Simulation summary

HSE06 gives TiZr<sub>4</sub>C<sub>4</sub> [I4/m] a theoretical band-gap energy of 0.0 eV.